DFT results

GGA-PBEsol run on AgYSeS (P3m1), (0001) in-plane biaxial strain of -0.5% (remark: without LO-TO splitting) finished: highest Γ-point phonon frequency = 327 cm^-1
GGA-PBEsol run on SrGaAlS4 (P4/nbm) finished: V/N = 22.7 Å³ per atom
HSE run on MgBaPF (P4/nmm) finished: calculated smallest direct gap = 2.480 eV
rVV10 run on C2BiO3 (C2/m) (remark: doubtful) finished: electron band mass = 1.87 mₑ
MACE-MPA-0 (machine-learned potential) run on Ti2MoC (C2/m) finished: lowest zone-center optical phonon frequency (negative if imaginary) = 116.5 cm^-1
PET-MAD-S 1.6 (machine-learned potential) run on Zn2Zr3Sc2 (R3m) finished: V/N = 20.8 Å³ per atom
r²SCAN run on TaTiGe (I4/mmm) finished: calculated bandgap energy = 0.00 eV
r2SCAN+rVV10 run on WTiS2Te2 (P-6m2), -2% axial strain in the [11-20] direction (remark: without LO-TO splitting) finished: highest Γ-point phonon frequency = 375 cm^-1
LDA run on TaBa2RbO5 (Immm) finished: electron band mass = 1.36 mₑ
r²SCAN run on Ca2NF (Fd-3m) finished: crystallographic density D_x = 3.070 g/cc, average distance from each atom to its closest neighbor = 2.435 Å, unit-cell parameter a = 9.930 Å, average nearest-neighbor distance around Ca (CN = 6) = 2.487 Å
PET-OMat-S (machine-learned potential) run on B2NP (R3m) finished: ΔH_f = -0.37 eV/atom
GGA-PBEsol run on LuBa2PO6 (Fm-3m), +1.6% biaxial strain in (001), no Poisson relaxation (remark: without LO-TO splitting) finished: highest Γ-point phonon frequency = 718 cm^-1